Calculated properties

DFT (PBEsol) predicts that In₂N (No. 186) has a formation energy of 0.2 eV/atom.